Within harmonic transition-state theory on rev-vdW-DF2, the reaction Sc(cyclo[CCHCHCHCH])(Me-amd)(Cp)* → Sc(Me-amd)(Cp)* + cyclo[CCHCHCHCH]* on Al/Sc-terminated Al3Sc(111) (Me-amd: N,N'-dimethylacetamidinate) (remark: this method missed its lab check on barriers) is found to have a log10 k_fwd (s⁻¹) at 200 °C of 6.8, a log10 k_fwd (s⁻¹) at 300 °C of 7.8, a log10 k_fwd (s⁻¹) at 400 °C of 8.4 and a log10 of the reverse rate constant in s⁻¹ at 300 °C, per site at unit coverages of 7.8.
the gas-phase dissociation GeMe2I⁺ → GeMeI + CH3⁺ was studied in ωB97M-V//ωB97X-D3(BJ) (remark: not checked against measurements), where its energy of dissociation at 0 K equals 4.69 eV.
Within r2SCAN ΔSCF on HSE06 geometries, a Si atom (bonded to 4 Si at 2.35 to 2.36 Å; 9.5 Å into the Si from the interface) in a stack of structural model 2 of SiO2 on (110)-oriented Si (remark: atoms' shifts narrowly missed their lab check; one small model of the interface; the frozen core made Si's shifts 12% too large in test molecules) is found to have an EB − ⟨EB⟩ for Si 2p (average taken inside the Si layer) of 0.01 eV.
gaseous BH2 (name: boron dihydride) was studied in ωB97M-V//ωB97X-D3(BJ), where its adiabatic IP equals 8.16 eV.
Within r2SCAN+rVV10, MeOH adsorbed on hydroxylated bixbyite Y2O3(111), with 3.1 bridging OH per nm² (coverage 0.52 per nm², intact) (remark: a bond of the surface opens) is found to have a substrate deformation energy E_def,sub of 0.30 eV, an adsorbate distortion energy of 0.13 eV, an interaction energy between the distorted adsorbate and distorted surface of -1.57 eV, a non-local van der Waals contribution to the adsorption energy of -0.17 eV, a change in vibrational zero-point energy (ZPE) due to adsorption of 0.04 eV and a highest harmonic vibrational frequency of the adsorbate of 3098 cm-1.
A Cl atom (bonded to Al of the surface) of adsorbed atomic Cl on bare Al(111) surface (at a coverage of 0.91/nm²) was studied in RPBE ΔSCF on r2SCAN+rVV10 geometries (remark: its lab check passed, but had no case like this), where its Cl 2p3/2 binding energy (referenced to the Fermi level, calibrated to one measured line) equals 198.16 eV.
Within r2SCAN+rVV10, COS on fluorinated monoclinic HfO2(-111) with 18.3 F/nm² (coverage 0.76 × 10¹⁴ cm⁻², molecular state) (remark: not checked against measurements; the surface is metastable, as it has a lower form; a bond of the surface opens) is found to have an adsorption energy E_ads (negative = exothermic) of -0.45 eV.
isolated Au atom on defective free-standing ML 1T-TiS2 (one V_S, upper S sublayer) was studied in r2SCAN+rVV10 (remark: not checked against measurements), where its crossing barrier from the upper face to the lower face, with the landed adatom as initial state equals 2.62 eV and its permeation barrier through the sheet from the lower side, relative to the adsorption site where the atom lands equals 0.84 eV.
Within ωB97M-V//ωB97X-D3(BJ), gaseous Si(tBu)Cl2 (name: (tert-butyl)dichlorosilicon) is found to have an adiabatic electron affinity of 2.35 eV.
gold cluster containing 3 atoms on alpha-cristobalite SiO2(101), single silanol density 4.9 per nm² (most stable structure located, not reacted with the substrate) was studied in rev-vdW-DF2 (remark: the same calculation in r2SCAN+rVV10 missed its lab check), where its Eb/n relative to isolated adatoms (positive = attractive) equals 1.25 eV, its energy per atom above the bulk-metal reference equals 1.76 eV and its cluster binding energy per atom with respect to atoms in vacuum (> 0 if bound) equals 1.61 eV.
the gas-phase dissociation GeMe2Cl⁺ → GeMe2⁺ + Cl was studied in ωB97M-V//ωB97X-D3(BJ) (remark: not checked against measurements), where its energy of dissociation at 0 K equals 4.05 eV.
the aqueous conversion of [Ge(C4H3O6)(OH)3]²⁻ (trigonal bipyramidal, singlet, ligand bound by 1 alcohol O and 1 carboxyl O, protonated at alcohol O) to [Ge(C4H3O6)(OH)3(H2O)]²⁻ (octahedral, singlet, ligand bound by 1 alcohol O and 1 carboxyl O, protonated at alcohol O) (balanced by liquid water; ligand, in any protonation state: L-tartrate) was studied in r2SCAN-D4/SMD//B3LYP-D4 with no outer waters (remark: not checked against measurements), where its standard Gibbs free energy change at 25 °C equals 24.8 kJ mol⁻¹.